TaNbFe2 in P4/mmm by r²SCAN -> Ta 5d partial density of states at the Fermi level per eV per Ta atom 0.57, Nb 4d partial density of states at the Fermi level per eV per Nb atom 0.83, Fe 3d partial density of states at the Fermi level per eV per Fe atom 0.48
La₄Pd₁₂Cu in Im3̄m, No. 229 by r²SCAN -> La 5d partial density of states at the Fermi level per eV per La atom 0.26, La 4f partial density of states at the Fermi level per eV per La atom 0.024, Pd 4d partial density of states at the Fermi level per eV per Pd atom 0.059, Cu 3d partial density of states at the Fermi level per eV per Cu atom 0.18
MnAuTe₄ in C2/m, No. 12 by r2SCAN+rVV10 -> Mn 3d partial density of states at the Fermi level per eV per Mn atom 0.27, Au 5d partial density of states at the Fermi level per eV per Au atom 0.086, Te 5s partial density of states at the Fermi level per eV per Te atom 0.014, Te 5p partial density of states at the Fermi level per eV per Te atom 0.44
TaP₂ in C2/m, No. 12 by r²SCAN -> Ta 5d partial density of states at the Fermi level per eV per Ta atom 0.073, P 3p partial density of states at the Fermi level per eV per P atom 0.033
La₂AuSi in P2₁/m, No. 11 by r²SCAN -> La 5d partial density of states at the Fermi level per eV per La atom 1.50, La 4f partial density of states at the Fermi level per eV per La atom 0.12, Au 5d partial density of states at the Fermi level per eV per Au atom 0.10, Si 3p partial density of states at the Fermi level per eV per Si atom 0.43
Cr₅MnCo₆ in Cmmm, No. 65 by r²SCAN -> Cr 3d partial density of states at the Fermi level per eV per Cr atom 0.87, Mn 3d partial density of states at the Fermi level per eV per Mn atom 0.36, Co 3d partial density of states at the Fermi level per eV per Co atom 0.25
Ca₂Au₃Ga₄Bi in P4̄m2, No. 115 by r²SCAN -> Ca 3d partial density of states at the Fermi level per eV per Ca atom 0.30, Au 5d partial density of states at the Fermi level per eV per Au atom 0.074, Ga 4s partial density of states at the Fermi level per eV per Ga atom 0.049, Ga 4p partial density of states at the Fermi level per eV per Ga atom 0.36, Bi 6s partial density of states at the Fermi level per eV per Bi atom 0.043, Bi 6p partial density of states at the Fermi level per eV per Bi atom 0.21
Ag₅Sb in Amm2, No. 38 by r²SCAN -> Ag 4d partial density of states at the Fermi level per eV per Ag atom 0.040, Sb 5s partial density of states at the Fermi level per eV per Sb atom 0.056, Sb 5p partial density of states at the Fermi level per eV per Sb atom 0.45